Within HSE, a Zr atom (bonded to 6 O at 2.07 to 2.33 Å; 2.1 Å from the defect's centre; 4.0 Å into the orthorhombic Hf0.5Zr0.5O2 from the interface) at an O vacancy (charge 0; 4.5 Å into the orthorhombic Hf0.5Zr0.5O2 from the interface) in a stack of orthorhombic-phase (100) Hf0.5Zr0.5O2 on top of a-SiO2 (remark: one small model of the interface; the alloy is an ordered stand-in) is found to have a ground-state intrinsic atomic orbital (IAO) charge on the zirconium atom of 1.31 e.